ωB97X-D3(BJ) gives gaseous SnH2Br (name: bromodihydridotin) a distance from central Sn to ligand H of 1.715 Å, a R_Sn–Br of 2.470 Å, a θ_Br-Sn-H of 106 deg and a H–Sn–H valence angle of 111 deg.